Calculated properties

With r²SCAN+SOC, we obtain for a (11-20)-oriented surface of TlSbTeO6 (space group P312) (10.6 Å thick film) (remark: doubtful: it includes the strain energy of another functional's geometry) an E_surf of 0.86 J/m².

Calculations on VMo (space group Pmmn) with DFT-r2SCAN yield a mean density of states in a window of roughly ±0.2 eV centred on EF of 0.801 states/eV per atom.

With OFR2, we obtain for a neutral vanadium interstitial in VRuCoSi3 (space group R3m) (24-atom supercell) a mean density of states in a window of roughly ±0.4 eV centred on EF of 0.480 states/eV per atom.

Calculations on Cu8GaSi2 (space group Immm) with DFT-r2SCAN yield a mean density of states in a window of roughly ±0.4 eV centred on EF of 0.257 states/eV per atom.

Calculations on the (010) surface of Sr3As2 (space group Immm) (6.0 Å film) with DFT-PBEsol yield an electron affinity χ of 2.51 eV.

With DFT-HSE06, we obtain for ordered Ga0.5Al0.5Sb (space group R3m) a computed largest spacing between adjacent energy levels near the Fermi level of 1.164 eV and a computed ε(lowest unoccupied) − ε(highest occupied) of 1.164 eV.

Calculations on ordered ScTa0.5Nb0.5O4 (space group C2) with DFT-r2SCAN yield a computed largest spacing between adjacent energy levels near the Fermi level of 3.801 eV and a computed ε(lowest unoccupied) − ε(highest occupied) of 3.801 eV.

Calculations on the neutral V_{Ga} defect (4-fold site) in La2Rh4ZnGa3 (space group P-4m2) (vs. pure elements, 30 atoms/cell) with DFT-PBEsol yield a ΔEf of 2.08 eV.